Calculated properties

Compound & Symmetry & Case & Method & Remark & Result \\
\hline
Rh2CoPb & I4/mmm, no. 139 & - & RPA@PBEsol & doubtful: it includes the strain energy of another functional's geometry & E_f 0.05 eV/atom \\
ordered CaS0.5Se0.5 & I-42d, no. 122 & - & AM05 & - & volume per atom 32.6 Å³ per atom \\
Cu2HgSiSeS2Te & Cm, no. 8 & +1% [001] uniaxial strain & DFT (r2SCAN) & doubtful & m_e* 0.22 m_e \\
DyFe3B2 & P6/mmm & - & hybrid DFT (HSE06) & - & computed bandgap energy 0.00 eV \\
C7H6N4Se & P-1 & - & rVV10 & - & volume per atom 10.8 Å³ per atom \\
ordered TaTe1.75S0.25 & Pm, no. 6 & +4.5% biaxial (001) strain at constant perpendicular cell length & r2SCAN+D3(BJ) & - & average nearest-neighbor distance 2.733 Å; min. Ta–1NN distance 2.465 Å; longest Ta–neighbour distance in the first coordination sphere 2.870 Å \\
TaW2B4 & Immm, no. 71 & sheared by +3.38% between the [100] and [010] axes & DFT (PBEsol) & - & computed bandgap energy 0.00 eV \\
Ga2Al2NP3 & P3m1, no. 156 & - & DFT (LDA) & doubtful: the gap is so narrow that the bands may be crossed or inverted & computed minimum vertical band gap 0.078 eV \\
CrAs2 & Pnn2, no. 34 & pressure: 7.5 GPa & DFT (r2SCAN) & - & total magnetic moment per atom 0.00 Bohr magnetons per atom \\
V6CrOsRu4 & Immm & - & hybrid DFT (HSE06) & - & computed bandgap energy 0.00 eV \\
C4H10N4O2 & P2_1/c, no. 14 & - & r2SCAN+D3(BJ) & doubtful & hole conductivity effective mass (directional harmonic mean) 5.311 m_e \\
Mg3Cd3SSe5 & P3m1, no. 156 & - & DFT (PBEsol) & - & m_e* 0.13 m_e \\
YCuAlGa & Cmc2_1, no. 36 & - & SCAN & - & near-Fermi-level density of states (DOS, window half-width ≈ 0.2 eV) 0.399 states/eV per atom \\
K3AsS4 & I-43m, no. 217 & - & r2SCAN+D3(BJ)-ATM & without LO-TO splitting & highest phonon wavenumber at q = 0 (without LO–TO splitting) 384 1/cm \\
ordered Cd0.625Zn0.375Se0.75Te0.25 & R3m, no. 160 & - & Stillinger-Weber (force field) & - & bulk modulus B 56 GPa \\
C6H4F4Br2P2 & P-1, no. 2 & pressure: 4.5 GPa & rVV10 & - & volume per atom 12.4 Å³ per atom \\